First-principles data

Within r2SCAN+rVV10, a single Ag atom adsorbed on Ru(0001) at a biaxial strain of −1.5% (remark: this method missed its lab check on metal adatoms; the program warned about an electronic state) is found to have an E$_{ads}$ (vs. isolated atom, negative = bound) of -2.996 eV.

a single Al adatom on Mo(110) under 3% of biaxial tension was studied in DFT (PBEsol) (remark: the same calculation in r2SCAN+rVV10 missed its lab check on metal adatoms), where its E$_{ads}$ (vs. isolated atom, negative = bound) equals -4.306 eV.

Within DFT (PBEsol), an individual Zn adatom on the (2×1) reconstruction of Si(100) with all dimer atoms singly H-terminated (remark: the same calculation in r2SCAN+rVV10 missed its lab check on metal adatoms) is found to have an E$_{ads}$ (vs. isolated atom, negative = bound) of -0.368 eV.

Within DFT (PBEsol), a Ta adatom on Os(0001) (remark: the same calculation in r2SCAN+rVV10 missed its lab check on metal adatoms) is found to have an E$_{ads}$ (vs. isolated atom, negative = bound) of -8.725 eV.

Within r2SCAN+rVV10, a Si adatom on W(211) (remark: not checked against measurements; the program warned about an electronic state; the slab's magnetism may be an artefact) is found to have an E$_{ads}$ (vs. isolated atom, negative = bound) of -6.511 eV.

the Co monomer on Al(111) with a quarter of the first-layer atoms replaced by Zr was studied in r2SCAN+rVV10 (remark: this method missed its lab check on metal adatoms; the adatom is metastable, as it's lower once it enters or rearranges the surface; functionals disagree on its spin; the added element's arrangement is assumed), where its E$_{ads}$ (vs. isolated atom, negative = bound) equals -3.250 eV.

Within RPBE, a single Au atom adsorbed on the Cu(100) surface at a biaxial tensile strain of 1.5% (remark: the same calculation in r2SCAN+rVV10 missed its lab check on metal adatoms) is found to have an E$_{ads}$ (vs. isolated atom, negative = bound) of -2.688 eV.

a N adatom on Ag(100) was studied in DFT (PBEsol) (remark: not checked against measurements), where its E$_{ads}$ (vs. isolated atom, negative = bound) equals -3.242 eV.